AgBi2NbO6 [P21/c] / DFT-r2SCAN / b-axis electron effective mass: 0.42 m_e / electron effective mass along a direction 7° from [10−1]: 0.44 m_e / effective mass of conduction electrons along a direction inclined 27° to the reciprocal lattice vector a*: 0.95 m_e